Simulation summary

tetragonal Ti5Ir3 [P4/mmm, #123]; HSE06 hybrid DFT; density of states N(E) averaged over approximately EF ± 0.4 eV: 0.376 states/eV per atom
monoclinic HgZnSTe [P2, #3]; PET-MAD-S 1.6+D3(BJ) (machine-learned potential); Voigt–Reuss–Hill shear modulus: 18.62 GPa; Hill-averaged Young's modulus: 48.92 GPa; Poisson's ratio (Hill): 0.313
(10-10)-oriented hexagonal AuBi surface [P6_3/mmc, #194], 4.0 Å film; HSEsol (remark: doubtful: it includes the strain energy of another functional's geometry); surface formation energy: 0.34 J/m²
trigonal TiSn4S10 [P-3m1, #164], indium incorporated on the tin sublattice (InSn) (site 2 of 2), 1 in 16; rVV10; largest on-site spin moment: 0.118 μ_B
CdSe [R3m]; BLYP+D3(BJ); computed maximum gap around the Fermi energy: 0.712 eV; computed gap between the highest occupied and lowest unoccupied levels: 0.712 eV; vs measured: CdSe (hexagonal (α)): band gap 1.7 eV (direct)
tetragonal SrCuTeF [P4/nmm, #129]; PBEsol+D3(BJ); computed maximum gap around the Fermi energy: 1.496 eV; computed gap between the highest occupied and lowest unoccupied levels: 1.496 eV
monoclinic Pb8Sn4S9BrSe2 [Cm, #8], close pair; DFT-LDA (remark: doubtful: a label or description may not fit the structure that was computed); pair association energy (negative favors association): 0.203 eV
(110)-oriented monoclinic Rh4CoNi5 surface [C2/m, #12], 10.5 Å film; DFT-LDA; density of states N(E) averaged over approximately EF ± 0.2 eV: 1.859 states/eV per atom; spin polarisation near the Fermi level: -17.89 %; largest on-site spin moment: 1.716 μ_B
tetragonal Mg2AgGaSe4 [I-42m, #121]; PET-OMat-S (machine-learned potential); Voigt–Reuss–Hill shear modulus: 15.54 GPa; Hill-averaged Young's modulus: 41.95 GPa; c11: 60.15 GPa; c12: 39.88 GPa; c13: 40.57 GPa; c33: 56.35 GPa
tetragonal Fe2CoPt2Ni [P4mm, #99]; PBEsol+DMFT; highest long-lived on-site d-electron moment in the paramagnetic (PM) phase: 2.629 μ_B; max. instantaneous d moment: 2.849 μ_B
tetragonal CoPt9Ni2 [P4/mmm, #123], neutral platinum-on-nickel antisite defect (PtNi), 48-atom cell; DFT (PBEsol); density of states N(E) averaged over approximately EF ± 0.4 eV: 1.375 states/eV per atom; spin polarisation near the Fermi level: -29.49 %; cell spin magnetic moment: 19.13 μ_B; largest on-site spin moment: 2.023 μ_B
Sc4HfCu5 [P4/mmm]; DFT-LDA; density of states N(E) averaged over approximately EF ± 0.2 eV: 0.870 states/eV per atom